Simulation summary

Crystal; System; Theory; Remark; Harmonic vibrational frequency [cm^-1]
α-cristobalite SiO₂(101) surface with 4.9 single silanol groups per nm²; band of the O-H stretch of hydrogen-bonded OH bonded to Si (one mode per cell) at the reacting site before the step O-HfCl3* + glycol → O-HfCl2(OCH2CH2OH)* + HCl (earlier: HfCl4 binds at O-H and loses Cl as HCl), 1.6 nm² supercell; rev-vdW-DF2; such values missed their lab check in r2SCAN+rVV10; 3487